First-principles data

r²SCAN on rescaled PBEsol geometries gives a free-standing 0.68 nm thick (111) film of Pt [Fm-3m] (3 atomic layers, with 7.5 N atoms/nm² adsorbed in an ordered layer on the top face, 300 K, current along [1-21]) (remark: not checked against measurements) a ballistic conductance per width of 8.98 G₀/nm, a ballistic conductance per cross-sectional area of 1.02 ×10¹⁵ S/m², a ratio to the bulk's ballistic conductance per area of 0.495, a ratio to the bulk's conductivity (at the same constant relaxation time) of 0.338 and a ratio to the clean film's ballistic conductance (along the same crystal direction) of 0.596.